crystal & case & theory & remark & result \\
\hline
H_i near the a-SiO2/1L-MoS2 interface & interface 1, 0.4 Å deep in monolayer MoS2, binds 1 O when in charge state +1 and 1 H when in charge state -1 & HISS & one site in one model; includes a wider rearrangement of the stack; the defect moves or rebonds away from this site; its depth differs with its charge; the same calculation in HSE06 missed its lab check & E(+1/-1) − Ev, 1L-MoS2 1.82 eV \\
substitutional Hf on the Mo site near the interface of amorphous HfO2 on monolayer MoS2 & 3.0 Å into monolayer MoS2 from interface 2, site bonded to 6 S & HISS & one site in one model & E(-1/-2) − Ev, 1L-MoS2 1.21 eV \\
O vacancy near the a-Al2O3/monolayer-MoS2 interface & z = 2.6 Å into a-Al2O3 (z = 0 at interface 2), bonding neighbors: 3 Al & r2SCAN+rVV10 & one site in one model; one charge is only metastable; the same calculation in HSE06 missed its lab check & E(+1/0) − Ev, 1L-MoS2 1.81 eV \\
an N vacancy with added F near the interface of h-BN on monolayer MoS2 & 1.8 Å into the h-BN from interface 1 & r2SCAN+rVV10 & one site in one model; includes a wider rearrangement of the stack; its depth differs with its charge; the same calculation in HSE06 missed its lab check & E(+2/0) − Ev, 1L-MoS2 0.99 eV \\